Computed values

compound, symmetry, case, method, remark, result
BaSr2GaO4F, I4/mcm, "vacant Sr site, Δμ at the growth limit of lowest defect ΔH_f", r²SCAN with HSE06 band edges, further charges may be stable, defect formation energy at the valence band maximum (q = +1) 3.69 eV; defect formation energy at the valence band maximum (q = -1) 4.01 eV; defect formation energy at the valence band maximum (q = -2) 5.63 eV
Gd0.75In1.25O3, Ia-3, disordered solid solution, r²SCAN, -, mixing energy 43.9 meV/atom; interaction parameter Ω 0.468 eV per shared site; volumetric mass density 7.29 g cm⁻³; excess volume over the linear Vegard interpolation between end members 0.3 %
anti-Th3P4-type Pr4Bi3(211) surface, -, "terminated by a half-occupied layer of Pr, with Pr and Bi beneath", r²SCAN+rVV10, -, work function 2.64 eV
Hg2(AsO4)F, C2/c, "O vacancy, site 8f at 0.14 0.3 0.36", DD-RSH-CAM, further charges may be stable, trap level E_t − E_v (0/2+) 2.81 eV; trap depth E_c − E_t (0/2+) 0.94 eV